* GdLu2Al5O12 [I4_122]: r²SCAN+rVV10 modulus of rigidity (G) 114 GPa, Young's modulus 287 GPa